DFT results

Task: estimate the r2SCAN result for interstitially dissolved O at the 53° asymmetric (12 -10 -2 3)/(-4 -6 10 13) grain boundary of hcp Ru (stability rank 30 (of 161 sites, from the most stable down) by ML interatomic potential, 0.77 solute atoms per nm² of area) (remark: not checked against measurements).
Answer: solute segregation energy with respect to the most stable solute site in bulk Ru (negative for attraction) -1.75 eV

Q: What does r2SCAN ΔSCF on r2SCAN+rVV10 geometries give for an F atom (bonded to Si of the surface) of reacted F2 (split into CH3F (with CH3 from the slab, with no bond to the surface) and F (on Si)) on α-cristobalite SiO₂(101) slab with 4.9 Si-bound CH₃ per nm² of surface (adsorbed at an areal density of 0.61/nm²) (remark: its lab check passed, but had no case like this; other products may be lower)?
A: The BE(F 1s) relative to E_vac of the surface prior to adsorption (single-line experimental calibration) is 691.68 eV.

Q: What does r2SCAN give for an interstitial N₂ in amorphous InGaZnO_x (In:Ga:Zn = 4:2:3) (mean of sites neighboring voids, ε_F at the CBM, chemical potential set by N₂ gas) (remark: a learned potential made the glass; not checked against measurements; without dispersion)?
A: The E^f (q = 0) is 1.30 eV.

Task: estimate the HSE06 on r2SCAN geometries result for slip by 1/3[11̄00] on the (0001) plane in hexagonal aluminum nitride AlN (P6₃mc) (glide-set plane) (remark: not checked against measurements).
Answer: γ_us (normal relaxation only) 2501 mJ/m² and generalised stacking fault energy at complete slip, with relaxation restricted to the normal direction 228 mJ/m²

Task: estimate the HSE06 on r2SCAN geometries result for a Zn atom (neighbours O at 1.92, 1.94, 1.96 and 2.02 Å; nearest metal Ga at 2.70 Å; 2.36 Å from the defect) at interstitial H (charge 0; as H on metal; nearest metals Zn at 1.7 Å, Zn at 1.7 Å, Zn at 2.4 Å, Ga at 3.0 Å and Ga at 3.3 Å) in amorphous gallium zinc oxide with an atomic Ga:Zn ratio of 1:5 (remark: a learned potential made the glass; the isotropic part lacks core polarization; this form is never the stable one in HSE06).
Answer: a_iso(⁶⁷Zn) -8.9 MHz, smallest-magnitude principal value of the ⁶⁷Zn hyperfine tensor -8.3 MHz, principal ⁶⁷Zn HFCC (middle in magnitude) -9.1 MHz and principal ⁶⁷Zn hyperfine coupling constant of largest magnitude -9.3 MHz

Task: estimate the rev-vdW-DF2 result for Mo6 cluster adsorbed on graphene (unreacted with the surface) (remark: the same calculation in r2SCAN+rVV10 missed its lab check).
Answer: energy of the heaped or upright form less the flat-lying form -2.11 eV

Task: estimate the LDA result for wurtzite AlN with Yb on 33.3% of the cation sites (stress-free, one quasi-random Al32Yb16N48 cell, single domain) (remark: not checked against measurements).
Answer: piezoelectric modulus e33 2.37 C m⁻², piezoelectric modulus e31 -0.80 C m⁻², piezoelectric modulus e15 -0.35 C m⁻² and e31,eff of a substrate-clamped thin film -2.25 C m⁻²

Task: estimate the r2SCAN result for an O atom (bonded to 1 In, 1 Ga and 2 Zn; 2.90 Å from the defect) at an O vacancy holding one H (charge +1; as H on metal; the missing O was bonded to 3 Ga; nearest metals Ga at 1.6 Å, Ga at 2.1 Å, Ga at 2.7 Å, Ga at 2.8 Å and In at 3.3 Å) in amorphous phase of InGaZnO₄ (3 K/ps quench) (remark: such values missed their lab check; a learned potential made the glass; includes a lasting rearrangement of the glass).
Answer: C_Q (e²qQ/h) of ¹⁷O -2.64 MHz and quadrupolar asymmetry parameter η_Q 0.43

Task: estimate the r2SCAN on r2SCAN+rVV10 geometries result for the reaction B-N + HF → B-F + H-N of one molecule with one B-N bond in trigonally bonded (sp²) a-BN (for the bond that gave the lowest TS in the search) (remark: barely checked against measurements; the glass is a bond-switching model; probably about 0.2 eV too low, to judge by coupled cluster on molecules; the molecule may have easier ways to react).
Answer: barrier height from the molecule's lowest-energy configuration adjacent to the bond 0.04 eV

Task: estimate the rev-vdW-DF2 result for gaseous Zn2(C10H12NO)2(Et)2 (C10H12NO has SMILES CC(C)N=c1cccccc1[O-]) (from the crystal with space group P-1, 1 formula unit per primitive cell).
Answer: dipole moment magnitude 0.70 D, d_avg(Zn–N) 1.989 angstrom, d_avg(Zn–O) 2.203 angstrom and d_avg(Zn–C) 1.958 angstrom

Task: estimate the r2SCAN+rVV10 result for initially clean w-ZnO(101̄0) with 8.9 × 10¹⁴ adsorbed H atoms/cm² (simulation cell with a 1.34 nm² cross-section parallel to the surface).
Answer: number of broken back bonds per cell 0.0

Task: estimate the r2SCAN on HSE06 geometries result for interstitial Al in α-Al2O3 (R-3c) (charge -2, spin 1/2, about C3 symmetry, nucleus: Al with 3 O at 1.80 Å and 1 Al at 2.25 Å, part of the defect, 2.42 Å from the atom with the most spin) (remark: the state is in doubt).
Answer: ²⁷Al C_Q -25.3 MHz and atomic spin population (Voronoi partitioning) 0.313 electrons